First-principles data

Cs2PbBrI3 in Immm (biaxial ε_∥ = -0.8%, (001) plane) was studied in HSE06, where its calculated direct gap E_g,dir equals 2.420 eV.
HgF2 (mercuric fluoride) in Pnma was studied in MS1, where its calculated direct gap E_g,dir equals 1.052 eV.